First-principles data

BaTi2O5 (Pmmn) by PET-MAD-S 1.6 (machine-learned potential) -> bulk modulus 57 GPa
Y2ScInN4 (Cmmm) by DD-RSH-CAM -> theoretical E_g^dir 1.926 eV
Ba2Rh2Ga (R-3m) by SevenNet-0 (machine-learned potential) -> C11 57.34 GPa, C12 20.30 GPa, C13 -0.11 GPa, C33 -0.33 GPa, C44 0.00 GPa
BaSrCdMoO6 (F-43m) by r2SCAN -> volume per atom 14 Å³ per atom
La2RuAlO6 (R-3) by LDA -> DOS within ~0.4 eV of E_F 0.449 states/eV per atom, spin polarization near E_F -42.40 %, largest local spin magnetic moment μ_spin 0.697 Bohr magnetons
Sc5Co4Ni (P4/mmm), uniaxially strained by +2.4% along [100] by PBEsol+DMFT -> long-time d-shell moment in the paramagnet (maximum over sites) 0.323 Bohr magnetons, maximum short-time (τ = 0) d-shell moment 1.444 Bohr magnetons, quasiparticle mass renormalization 1.561
TaNb2Mo3 (P4/mmm) by r2SCAN -> volume per atom 17 Å³ per atom
CuSn2 (Fm-3m) by HSE06 -> volume per atom 22 Å³ per atom
Sc2HfC2 (Immm) by OFR2 -> enthalpy of formation -0.7 eV per atom
LaScSi (P4/nmm) by mBEEF -> DOS within ~0.2 eV of E_F 1.274 states/eV per atom
GaCuOS (R-3m) by optB88-vdW (remark: doubtful: it includes the strain energy of another functional's geometry) -> enthalpy of formation -0.9 eV per atom
LiOsF6 (R-3) by DD-PBE0 -> largest local spin magnetic moment μ_spin 1.808 Bohr magnetons
Li3PSe4 (lithium tetraselenophosphate) (I-42m) by PBEsol -> C13 26.62 GPa, C33 28.65 GPa, C44 14.09 GPa, Poisson's ratio ν_H in the Hill approximation 0.373, longitudinal sound velocity v_l (polycrystalline) 3.423 km/s, transverse elastic wave velocity in the polycrystal 1.540 km/s
V2Ir3In (P4/mmm) by r2SCAN -> DOS within ~0.4 eV of E_F 0.850 states/eV per atom, highest zone-center phonon frequency of the computed cell 309.7 1/cm
In2GaAl3Sb6 (P-4m2) by M06-2X -> theoretical band gap 3.2 eV
Sr2Ca4GeO8 (I4/mmm) by r2SCAN+D3(BJ)-ATM -> mean electronic dielectric constant ε_∞ 3.393, mean long-wavelength refractive index 1.842, double refraction (n_e − n_o) 0.007